DFT results

Q: What does r²SCAN+rVV10 give for an unsupported (101) nanosheet comprising 8 cationic layers of orthorhombic Pca21-ZrO2 (polar axis [001], (1×2) surface cell of 74 Å² with 3 × (F⁻ adsorbed on the P+ surface, F substituted for O on the P− surface)) (remark: not checked against measurements)?
A: The change from the bulk in the spacing between cation layers 1 and 2 (counted from the polarization's positive face) is -11.2 %, the change from the bulk in the spacing between cation layers 2 and 3 (counted from the polarization's positive face) is 3.7 %, the change from the bulk in the spacing between cation layers 3 and 4 (counted from the polarization's positive face) is -4.0 %, the change from the bulk in the spacing between cation layers 4 and 5 (counted from the polarization's positive face) is 1.5 %, the change from the bulk in the spacing between cation layers 5 and 6 (counted from the polarization's positive face) is -2.3 % and the change from the bulk in the spacing between cation layers 6 and 7 (counted from the polarization's positive face) is 3.4 %.

Q: What does r²SCAN+rVV10 give for a free-standing (001) film of 2 cation layers cut from polar orthorhombic (Pca21) HfO2 (polar axis c, with 2 H2O taken up on each face and 1 × (H⁺ taken off on the positive face and H⁺ added on the negative face) per 26 Å² cell) (remark: not checked against measurements)?
A: The change from the bulk in the spacing between cation layers 1 and 2 (counted from the polarization's positive face) is -0.8 %.